DFT results

At the MACE-MPA-0 (machine-learned potential) level, tungsten molybdenum silicide (W4MoSi10) (space group C2/m, no. 12) shows a mean atomic volume of 13.5 A^3/atom.
According to r2SCAN, yttrium scandium oxide (Y3ScO6) (space group R-3, no. 148) has a mean atomic volume of 14.1 A^3/atom.
According to PET-OMat-S (machine-learned potential), Cu2CdSiSe3Te (space group Cm, no. 8) has a mean atomic volume of 24.4 A^3/atom.
According to PBEsol, Ti3Sn intermetallic (space group Pmmn, no. 59) has a mean atomic volume of 17.3 A^3/atom.
At the PBEsol level, ScTa3Nb5 intermetallic (space group Imm2, no. 44) shows a mean atomic volume of 18.0 A^3/atom.
At the WC level, ScAl2B3N6 (space group P31m, no. 157) shows a mean atomic volume of 8.8 A^3/atom.
At the SevenNet-0 (machine-learned potential) level, Eu2O2S (space group P-3m1, no. 164) shows a mean atomic volume of 18.4 A^3/atom.
According to r2SCAN, Rb3KC4O4 (space group Amm2, no. 38) has a mean atomic volume of 18.0 A^3/atom.